Calculated properties

Task: estimate the r2SCAN result for Rh (fcc) sigma-3 (112)[1-10] symmetric tilt grain boundary containing S (1 solute atom per 0.71 nm²) (remark: this method missed its lab check).
Answer: energy change on moving the solute from a substitutional site in bulk Rh to the most stable segregation site -1.24 eV